| Formula | Symmetry | Functional | Energy separation between the two highest valence bands [eV] |
|---|---|---|---|
| monoclinic BaGa₂GeSe₆ | C2/c, no. 15 | r²SCAN+rVV10 | 0.19 |